DFT results

ScNiZnAl intermetallic (space group F4̄3m, No. 216), spin-orbit: if heavy | r²SCAN | phonon-limited resistivity at 300 K along the most conductive direction (r2SCAN, with any spin-orbit correction): 24.36 μΩ·cm | resistivity anisotropy ρ_max/ρ_min (r2SCAN, with any spin-orbit correction): 1.00 | r2SCAN Ziman electron-phonon resistivity at 77 K, SOC-corrected where applicable: 4.19 μΩ·cm | relative increase in electron-phonon resistivity with temperature at 300 K in r²SCAN (spin-orbit correction included, if any): 0.361 % per K | electron momentum relaxation time at 300 K (Drude model): 11.6 fs | Drude plasma frequency calculated with r2SCAN: 4.16 eV
barium cadmium titanium oxide Ba₃CdTi₄O₁₂ (space group Im3̄m, No. 229) | HSE | magnetic moment per atom: 0.00 μ_B/atom